According to r2SCAN+rVV10//rev-vdW-DF2, dissociation of adsorbed SiHN(CH3)2 into SiN(CH3)2* and H* on Si-terminated CoSi2(111) (remark: not checked against measurements) has a reaction energy for separately adsorbed reactants and products of -0.21 eV. At the RPBE//rev-vdW-DF2 level, CH3CHC(O)CCHCHC* dissociation to CH3CC(O)CCHCHC* + H* at the (111) surface of iridium shows an ETS − EIS, with the adsorbed reactant as initial state of 0.43 eV. At the optB88-vdW//r2SCAN+rVV10 level, the reaction O-H* + Mo(NMe2)4 → O-Mo(NMe2)3* + HNMe2 (Mo(NMe2)4 = tetrakis(dimethylamido)molybdenum) at a full inhibitor layer of (dimethylamino)trimethylsilane (bound by SiMe3(NMe2) + H* → SiC3H9* + C2H7N; 2.8 per nm²), less one molecule per cell, on OH-terminated amorphous SiO2 (4.1 OH nm⁻²) (A = 1.45 nm² per cell) (remark: not checked against measurements; from a constrained structure, not a true saddle; its electronic state is in doubt; one patch of a glass that a learned potential made; the slab has a lower form) shows an energy of the transition state with respect to the separated reactants of 0.02 eV and an activation barrier from the adsorbed state of 0.98 eV. At the scalar-relativistic CCSD(T) level, an isolated pair of neutral Co and Mo atoms (lowest electronic state found, relative to the separate atoms) (remark: not checked against measurements; less sure, as one determinant describes the pair poorly) shows an interaction energy at a separation of 1.8 Å of 0.143 eV and an interaction energy at a separation of 2 Å of -0.297 eV. At the PBE0-D3(BJ)//ωB97X-D3(BJ) level, the gas-phase dissociation Ni(MeCp) → Ni + MeCp (remark: not checked against measurements) shows a BDE at 0 K of 2.55 eV. According to r²SCAN, an In atom (bonded to 5 O; to 6 O without the defect; 2.20 Å from the defect) at an O vacancy (charge +2; the missing O was bonded to 2 In and 1 Ga; nearest metals In at 2.2 Å, In at 2.2 Å, Ga at 2.3 Å, Ga at 3.5 Å and Ga at 3.5 Å) in In-Ga-O in the amorphous phase (In:Ga at. ratio 1:1) (remark: such values missed their lab check, which had only other elements; a learned potential made the glass) has a ¹¹⁵In quadrupolar coupling constant C_Q of 355 MHz and a ηQ of 0.63. At the PBEsol on HSE06 geometries level, Mn substituting for Si (Mn_Si) in β-Si3N4 (charge -1, spin 2, about Cs symmetry, nucleus: Mn with 4 N at 1.85 to 1.93 Å, part of the defect and with the most spin) (remark: transition-metal guests' couplings missed their lab check; the orbital term is left out, and may be large) shows an isotropic ⁵⁵Mn HFC a_iso of -89.0 MHz and a dipolar part T of the ⁵⁵Mn hyperfine interaction (A∥ = a_iso + 2T) of -26.8 MHz. At the RPBE + Boltzmann transport with electron-phonon scattering level, dhcp La (space group P63/mmc) (remark: the same calculation in r2SCAN missed its lab check on Hall coefficients for a constant mean free path; the structure isn't fully relaxed; the lattice has imaginary phonons at 295 K in one or more functionals; the mean free path is too short for Boltzmann transport to be reliable) shows a weak-field ordinary Hall coefficient at 295 K with the magnetic field along the a axis of -1.06 ×10⁻¹⁰ m³/C, an ordinary Hall resistivity per unit field ρH/B at 295 K for weak B along c (negative for electron-like conduction) of -2.96 ×10⁻¹⁰ m³/C, a direction-averaged initial slope dρ_H/dB of the ordinary Hall resistivity at 295 K (negative if electron-like) of -1.70 ×10⁻¹⁰ m³/C and a phonon-limited Hall mobility at 295 K from direction-averaged transport coefficients of 1.5 cm²/(V s). According to rev-vdW-DF2, the band of the bend of OH bonded to two Hf (the highest in wavenumber of 4 such; one mode per cell) at the reacting site before the step (O)2HfCl2* + H2O → (O)2HfCl(OH)* + HCl (earlier: HfCl4 binds at O-H and loses Cl as HCl, then the grafted group loses Cl as HCl to another O-H) on hydroxylated m-HfO2(-111) with 2.3 terminal and 2.3 bridging OH groups per nm² (in-plane cell area of 1.3 nm²) (remark: not checked against measurements) has an out-of-plane IR intensity per cell of 1.1 km/mol. At the r2SCAN-D4//ωB97X-D3(BJ) level, the dissociation of an isolated Si(O)H molecule into SiH and O⁻ upon capture of a free electron (remark: not checked against measurements) shows a thermochemical threshold at 0 K of 4.74 eV. According to ωB97M-V//ωB97X-D3(BJ), the gas-phase dissociative ionization e⁻ + NbOBr → NbBr + O⁺ + 2 e⁻ (remark: not checked against measurements) has a thermochemical threshold at 0 K of 21.21 eV. At the r2SCAN with a full core hole level, an O atom (of a hydroxyl; neighbours Zn at 2.08 Å (which has 5 O), In at 2.27 Å (6 O), In at 2.32 Å (6 O); H at 0.971 Å; 0.97 Å from the defect) at interstitial H (charge +1; as a hydroxyl; nearest metals Zn at 2.4 Å, In at 2.5 Å, In at 2.8 Å, Ga at 2.9 Å and Zn at 2.9 Å) in amorphous In-Ga-Zn-O (In:Ga:Zn = 1:3:2) (remark: such values missed their lab check; a learned potential made the glass) shows an O K-edge XAS onset shift vs. the same atom in the defect-free structure of 2.12 eV and a change in oxygen K-edge X-ray absorption centroid energy from that of the same atom without the defect of 0.85 eV. According to r²SCAN, slip by 1/2[1-11] on (110) in CoAl (space group Pm-3m) (under 3% compressive strain along the plane's normal, counting the work against that constant stress) (remark: not checked against measurements) has an unstable stacking-fault energy, also relaxed sideways of 1757 mJ/m² and a fractional slip displacement at the energy maximum, with lateral as well as normal relaxation of 0.5. According to r2SCAN+rVV10, perovskite SrTiO3 ((110) film at -1% biaxial strain, space group Imm2, pseudocubic axes a ≤ b) (remark: not checked against measurements; functionals disagree on whether it's polar; the cell is polar, so this may be a frozen ferroelectric's response; omits the quantum motion that keeps real SrTiO3 non-polar) has a P_ion (formal charges) of 3.7 μC/cm2. At the r²SCAN level, an O atom (bonded to 1 In and 2 Ga; 2.89 Å from the defect) at an O vacancy holding two H (charge 0; as two H on metals; the missing O was bonded to 1 In, 1 Ga and 1 Zn; nearest metals Ga at 1.7 Å, Zn at 1.8 Å, In at 2.7 Å, Zn at 2.8 Å and In at 3.5 Å) in a-InGaZnO4 at a low density of 5.24 g/cm³ (remark: not checked against measurements; a learned potential made the glass; with the core hole its sign may differ) shows an O 1s binding energy shift in the initial-state approximation, relative to the O mean in the pristine film of 0.05 eV and an initial-state O 1s core-level shift (CLS) from the same atom's binding energy in the pristine structure of -0.03 eV. At the transition-state theory with Eckart tunneling on PW6B95-D3(BJ)//ωB97X-D3(BJ) level, the ligand-exchange reaction MoOCl4 + SiH3N(CH3)2 → MoO(N(CH3)2)Cl3 + SiH3Cl in the gas phase (remark: not checked against measurements) shows a log10 of the high-pressure-limit rate constant (cm³ molecule⁻¹ s⁻¹) at 100 °C of -18.4, a log10 of the high-pressure-limit rate constant (cm³ molecule⁻¹ s⁻¹) at 200 °C of -18.0, a log10 of the high-pressure-limit rate constant (cm³ molecule⁻¹ s⁻¹) at 300 °C of -17.7 and a log10 of the high-pressure-limit rate constant (cm³ molecule⁻¹ s⁻¹) at 400 °C of -17.4.